DFT results

r2SCAN run on Ir1 K2 Na2 O4 (10-2) [P21/c, #14], terminated by K over Na, from the bulk band edges finished: ionisation energy = 2.63 eV
r2SCAN run on CuIrSiS4 [Imma], (101) surface, ending in Si over Cu, from the bulk band edges finished: ionisation energy = 5.27 eV